- ScZr₄N₄ (C2/m): DFT (r2SCAN) theoretical density 6.46 g/cm^3, ΔE vs. competing phases 22 meV per atom, cohesive energy (E_coh) 6.91 eV per atom, DOS(EF) 0.40 per eV per atom
- Cu₁₂As₄S₁₃ tennantite: DFT (r2SCAN) theoretical density 4.70 g/cm^3, ΔE vs. competing phases 15 meV per atom, cohesive energy (E_coh) 3.62 eV per atom, DOS(EF) 0.60 per eV per atom; vs experiment: density = 4.642 g/cm³ (tetrahedrite, 298 K, X-ray diffraction)
- CuTaS₃ (Pnma): r²SCAN+rVV10 theoretical density 5.83 g/cm^3, ΔE vs. competing phases -47 meV per atom, cohesive energy (E_coh) 5.23 eV per atom
- thallium antimony telluride (TlSbTe₂) (R3̄m): r²SCAN+rVV10 theoretical density 7.25 g/cm^3, ΔE vs. competing phases -24 meV per atom, cohesive energy (E_coh) 2.78 eV per atom; vs experiment: density = 7.26 g/cm³